DFT results

formula & space group & system & theory & remark & result \\
\hline
Zr$_{2}$TaC$_{3}$ & P4/nmm, No. 129 & - & DFT-PBEsol & - & ΔH$_{f}$ -0.85 eV atom⁻¹ \\
AuSrF$_{5}$ & P$\bar{1}$, No. 2 & in the unit cell of CaAuF$_{5}$ & B3LYP & doubtful: it relaxed to a cell whose proportions differ from the given one's by over 8% & theoretical energy band gap 4.43 eV \\
α-ThSi2-type lanthanum digermanide & - & uniaxially strained by +1% along [001] & DFT-PBEsol & - & atomic volume 23.3 Å³ per atom \\
Li2CdPbBr6 & R3 & - & DFT (LDA) & doubtful: it includes the strain energy of another functional's geometry & ΔH$_{f}$ -1.37 eV atom⁻¹ \\
Ti$_{4}$N$_{5}$ & I4/m, No. 87 & - & DFT-PBEsol & - & softest optical mode frequency at q = 0 (negative if unstable) 134.8 cm⁻¹ \\
AuCa$_{2}$ & I4/mmm, No. 139 & - & DFT-PBEsol & - & softest optical mode frequency at q = 0 (negative if unstable) 115.3 cm⁻¹; e-ph resistivity at 300 K (I ∥ ab) 11.91 micro-ohm cm; phonon contribution to the c-axis resistivity at 300 K 11.23 micro-ohm cm; electron-phonon interaction constant lambda 0.237; electron mean free path at 300 K 12.10 nm \\
Zr$_{4}$CN$_{2}$ & I4/mmm, No. 139 & - & optB86b-vdW & doubtful: it includes the strain energy of another functional's geometry & ΔH$_{f}$ -1.45 eV atom⁻¹ \\
In$_{3}$MgO & Pm$\bar{3}$m, No. 221 & - & MACE-MPA-0 (machine-learned potential) & - & ω$_{max}$(Γ) of the simulation cell 248.7 cm⁻¹ \\